DFT results

When the (001) face of Ir3La5Y [Cm] is calculated with r²SCAN, the surface formation energy is 0.42 J m-2.
When KUVO6 [P21/c] is calculated with r²SCAN, the mass per unit volume is 4.92 g/cm^3, the energy above the lowest-energy combination of other phases is -42 meV atom⁻¹ and the E_coh is 6.03 eV/atom.
When Mg2HfTiN4 [P2/m] is calculated with r2SCAN+rVV10, the shear modulus G is 159 GPa and the tensile modulus is 381 GPa.
We ran r2SCAN+rVV10 on Cl14KNi14Si14Y14Zr7 [P-3] and found that its calculated band gap is 0.00 eV.